interstitial H in amorphous Ga-Zn oxide (Ga:Zn = 2:1), charge -1, as a hydroxyl whose O is bonded to Ga at 1.86 Å, Ga at 1.93 Å, with the next O 1.66 Å from H / r²SCAN (remark: a learned potential made the glass; this method's wavenumbers just missed their lab check) / ω(O-H), harmonic stretch: 3129 cm^-1 / O–H distance: 0.994 Å / QTAIM charge of H: 0.64 e
H interstitial defect in a low-density amorphous InGaZnO<sub>4</sub> network (4.75 g cm⁻³), -1 charge state, OH with O bonded to Zn×2 (1.97/2.09 Å), d(H···O) = 2.07 Å to the next O / r²SCAN (remark: a learned potential made the glass; this method's wavenumbers just missed their lab check) / ω(O-H), harmonic stretch: 3553 cm^-1 / O–H distance: 0.975 Å / QTAIM charge of H: 0.59 e
amorphous indium gallium zinc oxide (In:Ga:Zn = 1:3:6 in atomic ratio) with interstitial hydrogen, q = +1, H attached to an O that binds Ga at 1.89 Å, Zn at 2.10 Å and Zn at 2.21 Å, with the second-nearest O 2.0 Å from H / r²SCAN (remark: a learned potential made the glass; this method's wavenumbers just missed their lab check) / ω(O-H), harmonic stretch: 3517 cm^-1 / O–H distance: 0.977 Å / QTAIM charge of H: 0.61 e
amorphous indium gallium zinc oxide (In:Ga:Zn = 2:3:1 in atomic ratio) with interstitial hydrogen, q = +1, H attached to an O that binds Ga at 2.01 Å, In at 2.18 Å and In at 2.38 Å, with the second-nearest O 2.21 Å from H / r²SCAN (remark: a learned potential made the glass; this method's wavenumbers just missed their lab check) / ω(O-H), harmonic stretch: 3619 cm^-1 / O–H distance: 0.972 Å / QTAIM charge of H: 0.60 e
H at an interstitial site in amorphous In-W oxide (In:W = 14:1 at. ratio), -1 charge state, OH with O bonded to In×3 (2.19/2.23/2.25 Å), d(H···O) = 1.67 Å to the next O / r²SCAN (remark: a learned potential made the glass; this method's wavenumbers just missed their lab check) / ω(O-H), harmonic stretch: 3059 cm^-1 / O–H distance: 0.995 Å / QTAIM charge of H: 0.61 e
amorphous indium gallium zinc oxide (In:Ga:Zn = 2:1:2 in atomic ratio) with interstitial hydrogen, Q = +1, μ<sub>3</sub>-hydroxo, r(Zn–O) = 1.99, 2.08 Å, r(Ga–O) = 2.05 Å, shortest r(H···O′) = 2.34 Å / r²SCAN (remark: a learned potential made the glass; this method's wavenumbers just missed their lab check) / ω(O-H), harmonic stretch: 3680 cm^-1 / O–H distance: 0.969 Å / QTAIM charge of H: 0.57 e
interstitial H in amorphous In-Ga oxide (In:Ga = 3:1), charge +1, as a hydroxyl whose O is bonded to Ga at 2.09 Å, In at 2.18 Å, In at 2.27 Å, with the next O 2.0 Å from H / r²SCAN (remark: a learned potential made the glass; this method's wavenumbers just missed their lab check) / ω(O-H), harmonic stretch: 3554 cm^-1 / O–H distance: 0.974 Å / QTAIM charge of H: 0.61 e
interstitial H in amorphous In-Zn oxide (In:Zn = 1:5), charge -1, as a hydroxyl whose O is bonded to Zn at 2.00 Å, Zn at 2.03 Å, Zn at 2.08 Å, with the next O 1.61 Å from H / r²SCAN (remark: a learned potential made the glass; this method's wavenumbers just missed their lab check) / ω(O-H), harmonic stretch: 2866 cm^-1 / O–H distance: 1.008 Å / QTAIM charge of H: 0.61 e
H at an interstitial site in amorphous In-Zn oxide (In:Zn = 1:2 at. ratio), charge state +1, H forms a hydroxyl on an O with two Zn neighbours (2.07, 2.13 Å) and one In (2.36 Å), nearest other O 1.97 Å from H / r²SCAN (remark: a learned potential made the glass; this method's wavenumbers just missed their lab check) / ω(O-H), harmonic stretch: 3652 cm^-1 / O–H distance: 0.968 Å / QTAIM charge of H: 0.57 e
H at an interstitial site in amorphous In-Ga oxide (In:Ga = 2:1 at. ratio), +1 charge state, OH with O bonded to In×3 (2.18/2.37/2.47 Å), d(H···O) = 1.92 Å to the next O / r²SCAN (remark: a learned potential made the glass; this method's wavenumbers just missed their lab check) / ω(O-H), harmonic stretch: 3478 cm^-1 / O–H distance: 0.979 Å / QTAIM charge of H: 0.58 e
amorphous indium gallium zinc oxide (In:Ga:Zn = 2:2:1 in atomic ratio) with interstitial hydrogen, -1 charge state, OH with O bonded to In×3 (2.17/2.26/2.46 Å), d(H···O) = 1.82 Å to the next O / r²SCAN (remark: a learned potential made the glass; this method's wavenumbers just missed their lab check) / ω(O-H), harmonic stretch: 3269 cm^-1 / O–H distance: 0.988 Å / QTAIM charge of H: 0.60 e
H at an interstitial site in amorphous In-Zn oxide (In:Zn = 5:1 at. ratio), -1 charge state, OH with O bonded to In×3 (2.17/2.25/2.28 Å), d(H···O) = 1.75 Å to the next O / r²SCAN (remark: a learned potential made the glass; this method's wavenumbers just missed their lab check) / ω(O-H), harmonic stretch: 3123 cm^-1 / O–H distance: 0.995 Å / QTAIM charge of H: 0.61 e
interstitial H in amorphous In-Ga-Zn oxide (In:Ga:Zn = 1:4:1), charge +1, as a hydroxyl whose O is bonded to Ga at 2.01 Å, Ga at 2.12 Å, In at 2.26 Å, with the next O 1.71 Å from H / r²SCAN (remark: a learned potential made the glass; this method's wavenumbers just missed their lab check) / ω(O-H), harmonic stretch: 3249 cm^-1 / O–H distance: 0.989 Å / QTAIM charge of H: 0.61 e
H at an interstitial site in amorphous Ga-Zn oxide (Ga:Zn = 1:1 at. ratio), +1 charge state, OH with O bonded to Zn×3 (1.95/1.95/2.35 Å), d(H···O) = 2.48 Å to the next O / r²SCAN (remark: a learned potential made the glass; this method's wavenumbers just missed their lab check) / ω(O-H), harmonic stretch: 3681 cm^-1 / O–H distance: 0.970 Å / QTAIM charge of H: 0.59 e
interstitial H in amorphous In-Ga-Zn oxide (In:Ga:Zn = 10:1:1), charge -1, as a hydroxyl whose O is bonded to Ga at 1.94 Å, In at 2.31 Å, In at 2.52 Å, with the next O 1.71 Å from H / r²SCAN (remark: a learned potential made the glass; this method's wavenumbers just missed their lab check) / ω(O-H), harmonic stretch: 3172 cm^-1 / O–H distance: 0.992 Å / QTAIM charge of H: 0.61 e
H at an interstitial site in amorphous In-Zn oxide (In:Zn = 1:3 at. ratio), +1 charge state, OH with O bonded to Zn×3 (1.96/2.04/2.06 Å), d(H···O) = 1.56 Å to the next O / r²SCAN (remark: a learned potential made the glass; this method's wavenumbers just missed their lab check) / ω(O-H), harmonic stretch: 2691 cm^-1 / O–H distance: 1.018 Å / QTAIM charge of H: 0.63 e
H at an interstitial site in amorphous Ga-Zn oxide (Ga:Zn = 1:5 at. ratio), q = +1, H attached to an O that binds Ga at 1.93 Å, Zn at 2.07 Å and Zn at 2.31 Å, with the second-nearest O 2.77 Å from H / r²SCAN (remark: a learned potential made the glass; this method's wavenumbers just missed their lab check) / ω(O-H), harmonic stretch: 3715 cm^-1 / O–H distance: 0.969 Å / QTAIM charge of H: 0.60 e
interstitial H in amorphous In-Ga-Zn oxide (In:Ga:Zn = 5:1:3), charge -1, as a hydroxyl whose O is bonded to Zn at 1.96 Å, In at 2.10 Å, with the next O 2.58 Å from H / r²SCAN (remark: a learned potential made the glass; this method's wavenumbers just missed their lab check) / ω(O-H), harmonic stretch: 3525 cm^-1 / O–H distance: 0.975 Å / QTAIM charge of H: 0.55 e
amorphous indium gallium zinc oxide (In:Ga:Zn = 3:1:2 in atomic ratio) with interstitial hydrogen, +1 charge state, OH with O bonded to In×2 (2.12/2.14 Å), d(H···O) = 1.8 Å to the next O / r²SCAN (remark: a learned potential made the glass; this method's wavenumbers just missed their lab check) / ω(O-H), harmonic stretch: 3387 cm^-1 / O–H distance: 0.981 Å / QTAIM charge of H: 0.61 e
H at an interstitial site in amorphous In-Zn oxide (In:Zn = 2:1 at. ratio), +1 charge state, OH with O bonded to In×2 (2.07/2.15 Å), d(H···O) = 1.77 Å to the next O / r²SCAN (remark: a learned potential made the glass; this method's wavenumbers just missed their lab check) / ω(O-H), harmonic stretch: 3210 cm^-1 / O–H distance: 0.989 Å / QTAIM charge of H: 0.61 e